crystal	method	remark	breaking N-H bond distance at the TS [Å]	ν_imag of the transition state (magnitude, slab frozen) [1/cm]	net Bader charge on the adsorbate in the activated complex [e]	ZPE correction to E_a,fwd [eV]
dissociation of adsorbed N2H4 into adsorbed NH2NH and H on the Hf/N-terminated HfN(100) surface	rev-vdW-DF2	the barrier may be too low, as DFT didn't follow the whole path	1.39	937	-0.18	-0.16
(CH3)3CNH2* → (CH3)3CNH* + H* on Mo(321)	rev-vdW-DF2	-	1.39	1252	-0.30	-0.18
splitting of adsorbed Ta(NH3)Cl2 into adsorbed Ta(NH2)Cl2 and one hydrogen adatom on the nitrogen-terminated (10-11) plane of epsilon-phase TaN	rev-vdW-DF2	-	1.36	1335	0.50	-0.17
the reaction HN(CH3)2* → N(CH3)2* + H* on Si-terminated hexagonal MoSi2(10-11)	rev-vdW-DF2	-	1.44	1111	-0.59	-0.21